| Formula | Symmetry | Case | Theory | Remark | Result |
|---|---|---|---|---|---|
| beta-Sn-type InSb | - | (001) in-plane biaxial strain of +0.8% | PBE+D3(BJ) | doubtful | strain energy 1.346 meV atom⁻¹ |
| ZrV3N4 | Pm-3m, cubic | - | DFT-PBEsol | - | volume per atom 9.4 Å3/atom |